Formula & System & Functional & Remark & Solution energy (taking up bixbyite Sc2O3 and giving off monoclinic HfO2) [eV per Sc] \\
\hline
free-standing (001) slab of polar orthorhombic (Pca21) Hf0.5Zr0.5O2 with 6 cation layers & polar axis c, Hf and Zr in alternate planes, 1×2 cell, with 2 × (OH⁻ added on the positive face and H⁺ added on the negative face), doped with 2 Sc for Hf and 1 O vacancy per 53 Å² cell, dopants in the outermost cation layer at the polarization's negative face & r2SCAN on r2SCAN+rVV10 geometries & not checked against measurements & -0.247 \\